r²SCAN+rVV10 with HSE06 band edges predicts that tetragonal CuAlSnSe₄ (I4̄, tetragonal) has a p-type pinning level above the valence band edge of 0.31 eV and an n-type doping limit below the CBM of 0.53 eV.
r²SCAN+rVV10 with HSE06 band edges predicts that SrLaSbTe (R3m) has a p-type pinning level above the valence band edge of 0.23 eV and an n-type doping limit below the CBM of -0.20 eV.
r²SCAN+rVV10 with HSE06 band edges predicts that B1 SrTe has a p-type pinning level above the valence band edge of -0.57 eV and an n-type doping limit below the CBM of -1.42 eV.
r²SCAN with HSE06 band edges predicts that monoclinic Ga₂S₃ (remark: only lower bounds) has a p-type pinning level above the valence band edge of 0.15 eV and an n-type doping limit below the CBM of 0.21 eV.